DFT (r2SCAN) predicts that the Fe(In) defect in InAl₃P₄ (indium aluminum phosphide) (P4̄3m, cubic) (alloy with an ordered atomic arrangement) has an iron Bader net charge at a total defect charge of 0 of 0.96 e and an iron Bader net charge at a total defect charge of -1 of 0.82 e.

DFT (r2SCAN) gives the Fe(Pb) defect in lead zirconate (PbZrO₃) (Pbam, orthorhombic) (4-fold oxygen-coordinated 4g site, mean bond distance 2.50 Å) (remark: this charge state isn't settled) an iron Bader net charge at a total defect charge of -4 of 0.04 e.